First-principles data

r2SCAN+rVV10 predicts that the (10-14) surface of AgBiS2 (R-3m) has a semilocal electron affinity of 3.78 eV and a semilocal ionisation energy of 4.48 eV.
r²SCAN gives WSc2O6 (No. 60) a net magnetic moment of 0.00 μB per atom.
r²SCAN predicts that the Ni3SrB (011) surface (No. 74) has an adsorption energy of whole H2S in r2SCAN of -1.16 eV.
r2SCAN+rVV10 predicts that Sr5Ba2B4S13 (No. 15) has a shear modulus of 24 GPa and a Young's modulus of 60 GPa.
r2SCAN+rVV10 gives a neutral Se vacancy defect in Sn2Sb2Se5 (No. 164) (Se-rich) a formation energy of 1.56 eV.
r²SCAN predicts that AlCo4Fe (No. 156) has a net magnetic moment of 1.61 μB per atom.
r²SCAN gives CaAs2O6 (No. 162) a net magnetic moment of 0.00 μB per atom.
HSE gives calcium metagermanate wollastonite (No. 2) a theoretical least direct gap of 5.51 eV.
r²SCAN predicts that a dilute Au solute in GaHf2N (No. 194) has a heat of solution of Au of -0.32 eV, a heat of solution of Au at saturation of 0.31 eV and a change of volume by one atom of Au of 3.0 Å³.
the study of doping limits (r2SCAN+rVV10, against HSE06's band edges) gives RhPS (P213) a n-type doping limit below the conduction-band bottom of -0.24 eV and a p-type doping limit above the valence-band top of 0.11 eV.
HSE gives Ca3GaN3 (P21/c) a theoretical band gap of 3.36 eV.
r2SCAN+U+rVV10 predicts that the spinel manganese chromite (100) surface has a surface energy of 1.73 J/m².